First-principles data

[DFT (PBEsol)] trigonal MnMo2CoGe2 [P3m1]: total magnetic moment per atom = 0.50 μ_B/atom
[DFT (PBEsol)] RuIrCo [P3m1], +1% uniaxial strain along [11-20]: total magnetic moment per atom = 0.00 μ_B/atom
[DFT (PBEsol)] tetragonal HgBa2CoO4 [P4/mmm], -0.75% uniaxial strain along [100]: total magnetic moment per atom = 0.22 μ_B/atom
[DFT (PBEsol)] hexagonal Mn2P (dimanganese phosphide) [P-62m]: total magnetic moment per atom = 1.15 μ_B/atom